Computed values

Task: estimate the r2SCAN+rVV10//rev-vdW-DF2 result for the reaction SiH4* + Br* → SiH3* + HBr* on Mo(110) precovered with 3.6 Br per nm² (1.12 nm² cell) (remark: not checked against measurements; an adsorbed state may be short-lived; it may split as it lands).
Answer: energy change of the surface reaction, each species adsorbed on its own 1.97 eV

Q: What does rev-vdW-DF2//r2SCAN+rVV10 give for the reaction NH3 → NH2* + H* on bare ruthenium(0001) (1.01 nm² cell) (remark: not checked against measurements)?
A: The ΔE_rxn (separated reactants → adsorbed products) is -1.33 eV.